At the HISS level, 2 H added to a regular Si-Si bond near the interface of SiO2 on Si-strained Si0.5Ge0.5(001) (1.6 Å from interface 1 on the Si0.5Ge0.5 side) (remark: one site in one model; includes a wider rearrangement of the stack; its depth differs with its charge; not checked against measurements) shows a passivation reaction energy (negative if exothermic) exchanging atoms with H2 molecules (Fermi level at mid-gap of Si0.5Ge0.5) of 0.01 eV. According to hybrid DFT (HSE06), N on Si's site with added H near the interface of nitrided SiO2 on Si(001) (Si side of interface 1, d = 7.6 Å) (remark: one site in one model; the passivant doesn't stay bonded at the defect; not checked against measurements) has a passivation reaction energy (negative if exothermic) exchanging atoms with H2 molecules (Fermi level at mid-gap of Si) of -0.68 eV. At the HISS level, a C vacancy with added H near the interface of nitrided SiO2 on the polar faces of 4H-SiC (interface 1, nitrided SiO2 against the Si face ((0001)) of 4H-SiC, 3.8 Å into the 4H-SiC) (remark: one site in one model; not checked against measurements) shows a passivation reaction energy (negative if exothermic) exchanging atoms with H2 molecules (Fermi level at mid-gap of 4H-SiC) of -0.34 eV. According to hybrid DFT (HSE06), Sn on Ga's site with added H near the interface of amorphous Al2O3 on β-Ga2O3(-201) (2.3 Å on the β-Ga2O3 side of interface 1) (remark: one site in one model; its depth differs with its charge; not checked against measurements) has a passivation reaction energy (negative if exothermic) exchanging atoms with H2 molecules (Fermi level at mid-gap of β-Ga2O3) of -0.66 eV. According to DFT (r2SCAN), O on N's site with added H near the interface of Al2SiO5 on GaN(0001) (4.1 Å inside GaN from interface 1, Al2SiO5/GaN on the (0001) Ga face) (remark: one site in one model; its depth differs with its charge; not checked against measurements) has a passivation reaction energy (negative if exothermic) exchanging atoms with H2 molecules (Fermi level at mid-gap of GaN) of 0.85 eV. At the HISS level, O-deficient site (V_O) with added H close to the a-Al2O3/a-In3GaZn2O8 interface (in the amorphous Al2O3, 5.2 Å away from interface 1) (remark: one site in one model; the defect moves or rebonds away from this site; a lower state of another sort isn't counted; a lower structure may be missing; the passivant doesn't stay bonded at the defect; includes a wider rearrangement of the stack; not checked against measurements) shows a passivation reaction energy (negative if exothermic) exchanging atoms with H2 molecules (Fermi level at mid-gap of amorphous In3GaZn2O8) of -2.17 eV. At the r²SCAN+rVV10 level, (V_O + H) near the interface of monolayer WS2 with an overlying amorphous HfO2 film (in the amorphous HfO2, 1.1 Å away from interface 1) (remark: one site in one model; the defect moves or rebonds away from this site; a lower structure may be missing; the passivant doesn't stay bonded at the defect; includes a wider rearrangement of the stack; not checked against measurements) shows a passivation reaction energy (negative if exothermic) exchanging atoms with H2 molecules (Fermi level at mid-gap of monolayer WS2) of -0.69 eV.